Simulation summary

| formula | space group | theory | cell volume per atom [Å³ per atom] |
|---|---|---|---|
| Mo2Nb3 | I4/mmm, no. 139 | HSE06 | 16.7 |
| In7NP6 | R3m, no. 160 | GFN1-xTB (tight binding) | 25.3 |
| CdP4STl4 | R3m, no. 160 | SevenNet-l3i5 (machine-learned potential) | 28.3 |
| Al6Ga3Hf2Zr | Fmmm, no. 69 | HISS+SOC | 17.1 |